First-principles data

With PW91, we obtain for CuAl (space group P-6m2) a density of states within about 0.4 eV of the Fermi energy of 0.251 states/eV per atom.

With GGA-PBEsol, we obtain for Se_N in rock-salt titanium nitride (1 in 16) a lattice parameter a of 4.276 Å, a mean dopant–neighbour distance over the 6 closest atoms of 2.361 Å and an atomic volume change ΔΩ/Ω_0 of 5.203 %.

With DFT-LDA, we obtain for the (10-10) surface of Fe2Si (diiron silicide) (space group P-3m1) (13.6 Å film) a magnetic moment of 0.91 μB/atom.

Calculations on the (11-20) surface of Al3PAs2 (space group P3m1) (6.0 Å film) with HSEsol yield an ionization potential of 5.91 eV.